- CdMgSi2P4 [I-4], Si-site B (site 1 of 2), 1 out of 8: MACE-MPA-0 (machine-learned potential) substitutional energy 1.23 eV
- BiTi2Sb [P21]: vdW-DF-C09 (remark: doubtful: it includes the strain energy of another functional's geometry) ΔE_mix vs. P213 TiBi and P213 TiSb 7.012 meV atom⁻¹